DFT results

RaP2O6 (P-31m), on the lattice of RaAs2O6
functional: PET-MAD-S 1.6 (machine-learned potential)
Voigt–Reuss–Hill shear modulus: 57.85 GPa
Young's modulus (Voigt–Reuss–Hill average): 137.6 GPa
elastic stiffness c11: 194.5 GPa
elastic stiffness c12: 32.64 GPa
elastic stiffness c13: 27.68 GPa
elastic stiffness c33: 118.6 GPa

triclinic Mn3Fe6Ni4Pt2 (P-1)
functional: PET-OMat-S (machine-learned potential)
Voigt–Reuss–Hill shear modulus: 81.14 GPa
Young's modulus (Voigt–Reuss–Hill average): 193.3 GPa
Poisson's ratio (Voigt–Reuss–Hill average): 0.192
longitudinal wave speed cL in a polycrystal: 4.472 km/s
aggregate shear-wave velocity VS: 2.762 km/s
Debye temperature from elastic wave velocities: 399.4 K

hexagonal Ba3Mg3In2Ga (P-62m)
functional: PET-OMAD-S (machine-learned potential)
Voigt–Reuss–Hill shear modulus: 9.80 GPa
Young's modulus (Voigt–Reuss–Hill average): 26.11 GPa
elastic stiffness c11: 33.07 GPa
elastic stiffness c12: 17.85 GPa
elastic stiffness c13: 25.54 GPa
elastic stiffness c33: 35.41 GPa

cubic ScZrP2 (Fd-3m)
functional: MACE-MPA-0 (machine-learned potential)
Voigt–Reuss–Hill shear modulus: 82.48 GPa
Young's modulus (Voigt–Reuss–Hill average): 198.1 GPa
maximum phonon frequency at Γ (simulation cell): 348.0 cm^-1
energy relative to the ordered R-3m structure: 0.870 meV atom⁻¹
Poisson's ratio (Voigt–Reuss–Hill average): 0.201
longitudinal wave speed cL in a polycrystal: 7.002 km/s

orthorhombic Ru2Co3PtAl2 (Pmmm)
functional: MACE-MPA-0 (machine-learned potential)
Voigt–Reuss–Hill shear modulus: 67.69 GPa
Young's modulus (Voigt–Reuss–Hill average): 181.6 GPa
Poisson's ratio (Voigt–Reuss–Hill average): 0.341
longitudinal wave speed cL in a polycrystal: 5.277 km/s
aggregate shear-wave velocity VS: 2.590 km/s
Debye temperature from elastic wave velocities: 369.0 K

monoclinic ScAg2InS4 (P2/m)
functional: DFT-PBEsol
Voigt–Reuss–Hill shear modulus: 10.57 GPa
Young's modulus (Voigt–Reuss–Hill average): 29.63 GPa
median optical transition energy E_med: 4.529 eV
Poisson's ratio (Voigt–Reuss–Hill average): 0.402
longitudinal wave speed cL in a polycrystal: 3.761 km/s

rhombohedral Fe6IrGa (R-3m)
functional: PET-OMat-S (machine-learned potential)
Voigt–Reuss–Hill shear modulus: 64.48 GPa
Young's modulus (Voigt–Reuss–Hill average): 168.0 GPa
elastic stiffness c11: 266.8 GPa
elastic stiffness c12: 90.39 GPa
elastic stiffness c13: 68.75 GPa
elastic stiffness c33: 288.0 GPa

rhombohedral InAl3N2As2 (R3m)
functional: MACE-MPA-0 (machine-learned potential)
Voigt–Reuss–Hill shear modulus: 30.67 GPa
Young's modulus (Voigt–Reuss–Hill average): 82.84 GPa
elastic stiffness c11: 126.5 GPa
elastic stiffness c12: 72.34 GPa
elastic stiffness c13: 63.12 GPa
elastic stiffness c33: 190.0 GPa

RbBe4As3 (P4/mmm), on the lattice of CsBe4As3
functional: DFT-PBEsol
Voigt–Reuss–Hill shear modulus: 28.55 GPa
Young's modulus (Voigt–Reuss–Hill average): 69.25 GPa
elastic stiffness c11: 127.0 GPa
elastic stiffness c12: 2.14 GPa
elastic stiffness c13: 13.97 GPa

CuAgSi4As6 (Cm)
functional: SevenNet-0 (machine-learned potential)
Voigt–Reuss–Hill shear modulus: 14.72 GPa
Young's modulus (Voigt–Reuss–Hill average): 40.89 GPa
Poisson's ratio (Voigt–Reuss–Hill average): 0.389
longitudinal wave speed cL in a polycrystal: 4.194 km/s
aggregate shear-wave velocity VS: 1.787 km/s
Debye temperature from elastic wave velocities: 214.6 K

hexagonal ZrAgZn (P-62m)
functional: PET-MAD-S 1.6 (machine-learned potential)
Voigt–Reuss–Hill shear modulus: 33.76 GPa
Young's modulus (Voigt–Reuss–Hill average): 91.83 GPa
elastic stiffness c11: 147.4 GPa
elastic stiffness c12: 76.06 GPa
elastic stiffness c13: 99.52 GPa
elastic stiffness c33: 141.6 GPa

orthorhombic CaPdAu (Imma)
functional: SevenNet-0 (machine-learned potential)
Voigt–Reuss–Hill shear modulus: 23.57 GPa
Young's modulus (Voigt–Reuss–Hill average): 65.35 GPa
Poisson's ratio (Voigt–Reuss–Hill average): 0.386
longitudinal wave speed cL in a polycrystal: 3.705 km/s
aggregate shear-wave velocity VS: 1.595 km/s
Debye temperature from elastic wave velocities: 196.0 K

rhombohedral SrIn2O4 (strontium indium oxide) (R-3m), cell parameters taken from SrBi2O4
functional: r2SCAN+D3(BJ)
remark: doubtful: a control may not isolate what it is meant to, or may not be quite as described
Voigt–Reuss–Hill shear modulus: 28.97 GPa
Young's modulus (Voigt–Reuss–Hill average): 67.84 GPa
elastic stiffness c11: 56.34 GPa
elastic stiffness c12: 6.16 GPa
elastic stiffness c13: 21.36 GPa
elastic stiffness c33: 133.8 GPa

monoclinic Zr4CoNiGe2Si2 (Cm)
functional: PET-OMat-S (machine-learned potential)
Voigt–Reuss–Hill shear modulus: 80.09 GPa
Young's modulus (Voigt–Reuss–Hill average): 202.7 GPa
Poisson's ratio (Voigt–Reuss–Hill average): 0.266
longitudinal wave speed cL in a polycrystal: 6.039 km/s
aggregate shear-wave velocity VS: 3.412 km/s
Debye temperature from elastic wave velocities: 443.7 K

ilmenite-type magnesium metastannate
functional: PET-MAD-S 1.6 (machine-learned potential)
Voigt–Reuss–Hill shear modulus: 86.79 GPa
Young's modulus (Voigt–Reuss–Hill average): 220.2 GPa
elastic stiffness c11: 307.1 GPa
elastic stiffness c12: 128.2 GPa
elastic stiffness c13: 80.86 GPa
elastic stiffness c33: 252.1 GPa

LiNbO3 (R3m)
functional: DFT-r2SCAN
Voigt–Reuss–Hill shear modulus: 27.88 GPa
Young's modulus (Voigt–Reuss–Hill average): 78.33 GPa
elastic stiffness c11: 240.3 GPa
elastic stiffness c12: 124.2 GPa
elastic stiffness c13: 80.96 GPa
measured: LiNbO3 (R3c): shear modulus = 68 GPa, Young's modulus = 170 GPa

monoclinic Mn4PtNi5 (C2/m)
functional: SevenNet-0 (machine-learned potential)
Voigt–Reuss–Hill shear modulus: 42.64 GPa
Young's modulus (Voigt–Reuss–Hill average): 115.1 GPa
Poisson's ratio (Voigt–Reuss–Hill average): 0.349
longitudinal wave speed cL in a polycrystal: 4.424 km/s
aggregate shear-wave velocity VS: 2.129 km/s
Debye temperature from elastic wave velocities: 307.0 K

SrTlB2O6 (R-3)
functional: MACE-MPA-0 (machine-learned potential)
Voigt–Reuss–Hill shear modulus: 24.77 GPa
Young's modulus (Voigt–Reuss–Hill average): 66.69 GPa
elastic stiffness c11: 128.9 GPa
elastic stiffness c12: 64.68 GPa
elastic stiffness c13: 51.42 GPa
elastic stiffness c33: 81.40 GPa

Mg2LaNbO6 (C2/m)
functional: MACE-MPA-0 (machine-learned potential)
Voigt–Reuss–Hill shear modulus: 41.35 GPa
Young's modulus (Voigt–Reuss–Hill average): 111.2 GPa
Poisson's ratio (Voigt–Reuss–Hill average): 0.344
longitudinal wave speed cL in a polycrystal: 6.222 km/s
aggregate shear-wave velocity VS: 3.032 km/s
Debye temperature from elastic wave velocities: 421.8 K

monoclinic WTiSn2Te8 (C2/m)
functional: PET-OMAD-S (machine-learned potential)
Voigt–Reuss–Hill shear modulus: 8.61 GPa
Young's modulus (Voigt–Reuss–Hill average): 22.60 GPa
Poisson's ratio (Voigt–Reuss–Hill average): 0.313
longitudinal wave speed cL in a polycrystal: 2.158 km/s
aggregate shear-wave velocity VS: 1.126 km/s
Debye temperature from elastic wave velocities: 120.2 K

anti-Ruddlesden–Popper Ca4As2O
functional: DFT-PBEsol
Voigt–Reuss–Hill shear modulus: 43.81 GPa
Young's modulus (Voigt–Reuss–Hill average): 106.2 GPa
Poisson's ratio (Voigt–Reuss–Hill average): 0.213
longitudinal wave speed cL in a polycrystal: 5.866 km/s
aggregate shear-wave velocity VS: 3.544 km/s

cubic Sc2PdCu (Fm-3m)
functional: PET-OMAD-S (machine-learned potential)
Voigt–Reuss–Hill shear modulus: 40.41 GPa
Young's modulus (Voigt–Reuss–Hill average): 107.3 GPa
elastic stiffness c11: 139.8 GPa
elastic stiffness c12: 85.36 GPa
elastic stiffness c44: 52.68 GPa
Poisson's ratio (Voigt–Reuss–Hill average): 0.327

monoclinic Ag2CdGeO3Se (Cm)
functional: DFT-r2SCAN
Voigt–Reuss–Hill shear modulus: 12.15 GPa
Young's modulus (Voigt–Reuss–Hill average): 34.36 GPa
Poisson's ratio (Voigt–Reuss–Hill average): 0.414
longitudinal wave speed cL in a polycrystal: 3.581 km/s
aggregate shear-wave velocity VS: 1.369 km/s
Debye temperature from elastic wave velocities: 180.2 K

cubic TiTaFePt (F-43m)
functional: EAM (force field)
Voigt–Reuss–Hill shear modulus: 26.71 GPa
Young's modulus (Voigt–Reuss–Hill average): 76.14 GPa
elastic stiffness c11: 173.6 GPa
elastic stiffness c12: 168.3 GPa
elastic stiffness c44: 76.67 GPa
Poisson's ratio (Voigt–Reuss–Hill average): 0.425

orthorhombic LaAuO3 (Ama2)
functional: DFT-PBEsol
Voigt–Reuss–Hill shear modulus: 50.09 GPa
Young's modulus (Voigt–Reuss–Hill average): 131.0 GPa
Poisson's ratio (Voigt–Reuss–Hill average): 0.308
longitudinal wave speed cL in a polycrystal: 4.579 km/s
aggregate shear-wave velocity VS: 2.412 km/s

rhombohedral Cd2HgZn2Se5 (R3m)
functional: SevenNet-l3i5 (machine-learned potential)
Voigt–Reuss–Hill shear modulus: 15.99 GPa
Young's modulus (Voigt–Reuss–Hill average): 43.15 GPa
elastic stiffness c11: 71.53 GPa
elastic stiffness c12: 35.95 GPa
elastic stiffness c13: 33.02 GPa
elastic stiffness c33: 84.14 GPa

tetragonal Nb2Ga (I4/mmm), cell parameters taken from Nb2Sn
functional: DFT-r2SCAN
remark: doubtful: differences from other cells or methods may come from unequal k-meshes, smearings or other settings
Voigt–Reuss–Hill shear modulus: 43.32 GPa
Young's modulus (Voigt–Reuss–Hill average): 113.4 GPa
elastic stiffness c11: 155.2 GPa
elastic stiffness c12: 92.72 GPa
elastic stiffness c13: 60.86 GPa
elastic stiffness c33: 154.0 GPa

orthorhombic TaNbNi (Fmmm)
functional: SevenNet-l3i5 (machine-learned potential)
Voigt–Reuss–Hill shear modulus: 42.47 GPa
Young's modulus (Voigt–Reuss–Hill average): 119.4 GPa
Poisson's ratio (Voigt–Reuss–Hill average): 0.405
longitudinal wave speed cL in a polycrystal: 4.788 km/s
aggregate shear-wave velocity VS: 1.911 km/s
Debye temperature from elastic wave velocities: 256.7 K

tetragonal TaMo6 (I4/mmm)
functional: EAM (force field)
Voigt–Reuss–Hill shear modulus: 113.5 GPa
Young's modulus (Voigt–Reuss–Hill average): 296.0 GPa
elastic stiffness c11: 410.8 GPa
elastic stiffness c12: 171.2 GPa
elastic stiffness c13: 172.3 GPa
elastic stiffness c33: 413.2 GPa

monoclinic Hg5S3Se2 (Cm)
functional: SevenNet-0 (machine-learned potential)
Voigt–Reuss–Hill shear modulus: 11.04 GPa
Young's modulus (Voigt–Reuss–Hill average): 30.63 GPa
Poisson's ratio (Voigt–Reuss–Hill average): 0.387
longitudinal wave speed cL in a polycrystal: 2.858 km/s
aggregate shear-wave velocity VS: 1.229 km/s
Debye temperature from elastic wave velocities: 135.3 K

tetragonal PbSnS3 (P4/mbm)
functional: MACE-MPA-0 (machine-learned potential)
Voigt–Reuss–Hill shear modulus: 15.91 GPa
Young's modulus (Voigt–Reuss–Hill average): 43.56 GPa
elastic stiffness c11: 67.25 GPa
elastic stiffness c12: 59.28 GPa
elastic stiffness c13: 36.65 GPa
elastic stiffness c33: 98.88 GPa

rhombohedral Hf5Sc2N3 (R-3m)
functional: PET-MAD-S 1.6 (machine-learned potential)
Voigt–Reuss–Hill shear modulus: 88.17 GPa
Young's modulus (Voigt–Reuss–Hill average): 213.3 GPa
elastic stiffness c11: 258.2 GPa
elastic stiffness c12: 57.24 GPa
elastic stiffness c13: 56.66 GPa
elastic stiffness c33: 244.7 GPa